DFT results

Calculations on tetragonal La16FePd31B32C16 (space group I-42m) with r²SCAN yield a calculated band-gap energy of 0.00 eV.

With r²SCAN, we obtain for orthorhombic BaInF5 (space group P212121) a cell volume per atom of 14.2 A^3/atom.

Calculations on monoclinic Pb7MnGa16Te16Se16 (space group C2) with HSEsol (remark: the magnetic order is undecided) yield a magnetic moment per atom of 0.09 Bohr magnetons per atom.

Calculations on tetragonal LiCuIn2Te4 (space group I-4) with derived from HSE06, and from the study of doping limits (r²SCAN+rVV10, against HSE06's band edges) yield a Fermi energy range ΔEF between the two doping limits of 0.97 eV.

Calculations on a (010) slab of monoclinic InSbSe (space group Pm) with RPBE (remark: on (010), C nearest to In, O to In and Sb) yield a final-state energy EFS for CO2 dissociation (adjacent fragments, RPBE) of 1.60 eV.

Calculations on cubic ScIr7 (space group Fm-3m) with r²SCAN yield a cell volume per atom of 14.5 A^3/atom.

Calculations on ZrTa2Se6 (space group C2/m) with r²SCAN+D4 yield a shear modulus G of 25 GPa and a Young modulus of 61 GPa.

With HSE06 with spin-orbit coupling, we obtain for tetragonal AgIn3Sb2Te2 (space group P-4m2) a HSE06 band gap including spin–orbit coupling of 0.38 eV and an E_inv (HSE06, negative for inverted bands) of 0.44 eV.

With r²SCAN, we obtain for orthorhombic Pt2Ge3 (space group Pnma) an incompressibility of 134 GPa.

With r²SCAN, we obtain for monoclinic Ni8Si2P (space group C2/m) a magnetic moment per atom of 0.00 Bohr magnetons per atom.

Calculations on an interstitial H atom in orthorhombic perovskite SrNbO3 with r²SCAN yield an Eb of one added H atom of -1.03 eV, a change in cell volume induced by one extra hydrogen atom of 2.1 Å3 and a M_tot(host cell + one H atom) − M_tot(host cell) of 0.20 μB.

Calculations on triclinic Bi7FeSb24S48 (space group P1) with r²SCAN+rVV10 (remark: the magnetic order is undecided) yield a maximum atomic magnetic moment μ_max of 3.64 μB, a spontaneous magnetization of 0.03 T and an energy of the lowest non-ferromagnetic order relative to the ferromagnetic state of 0.0 meV per magnetic atom.